First-principles data

MgCu5S3Se3 (space group P3m1); DFT (PBEsol); calculated band gap 0.00 eV